{"formula": "amorphous InGaZnO4 (cooled at 3 K/ps)", "case": "In atom (with a share of the trapped electrons; neighbours O at 2.17, 2.25, 2.26, 2.26 and 2.63 Å; nearest metal Ga at 2.62 Å; 1.76 Å from the defect) at an O vacancy (charge 0; the missing O was bonded to 2 In and 1 Ga; nearest metals Ga at 1.5 Å, In at 1.8 Å, In at 2.4 Å, Zn at 3.2 Å and Zn at 3.2 Å)", "xc": "r2SCAN ΔSCF", "remark": "not checked against measurements; a learned potential made the glass", "indium 3d core-level binding energy minus its mean value in the film without defects [eV]": -0.02}